DFT results

SrCoGe3 (space group I4mm, tetragonal), compare: mixture by RPBE against the same mixture relaxed again => RPBE energy relative to the mixture of competing phases -11 meV per atom
BaBi2 (space group P21/m), compare: mixture by RPBE against the same mixture relaxed again => RPBE energy relative to the mixture of competing phases 1 meV per atom
ScGe2 (scandium digermanide) (space group Cmcm, orthorhombic), compare: mixture by RPBE against the same mixture relaxed again => RPBE energy relative to the mixture of competing phases -2 meV per atom
antiperovskite Ca3AuN, compare: mixture by RPBE against the same mixture relaxed again => RPBE energy relative to the mixture of competing phases 23 meV per atom
Ni4Al (space group I4/m, tetragonal), compare: mixture by RPBE against the same mixture relaxed again => RPBE energy relative to the mixture of competing phases 32 meV per atom
Sc4PtAl (space group F-43m, cubic), compare: mixture by RPBE against the same mixture relaxed again => RPBE energy relative to the mixture of competing phases 8 meV per atom
BaZnOTe (space group P63mc), compare: mixture by RPBE against the same mixture relaxed again => RPBE energy relative to the mixture of competing phases -31 meV per atom
hexagonal tantalum diboride, compare: mixture by RPBE against the same mixture relaxed again => RPBE energy relative to the mixture of competing phases 57 meV per atom
CuGe2As3 (space group Cc), compare: mixture by RPBE against the same mixture relaxed again => RPBE energy relative to the mixture of competing phases 27 meV per atom
RhCu2Ga7 (space group P4/mnc, tetragonal), compare: mixture by RPBE against the same mixture relaxed again => RPBE energy relative to the mixture of competing phases 16 meV per atom
Sc3ZrO (space group Cm, monoclinic), compare: mixture by RPBE against the same mixture relaxed again => RPBE energy relative to the mixture of competing phases 48 meV per atom
Nb3SiC (space group Cmcm, orthorhombic), compare: mixture by RPBE against the same mixture relaxed again => RPBE energy relative to the mixture of competing phases -7 meV per atom